Simulation summary

| Compound | System | Method | Least direct gap by G0W0 from r2SCAN [eV] | Excess of the least direct gap over the band gap by G0W0 from r2SCAN [eV] |
|---|---|---|---|---|
| bertrandite Be₄Si₂O₇(OH)₂ | start: r²SCAN | G₀W₀@r2SCAN | 9.92 | 0.19 |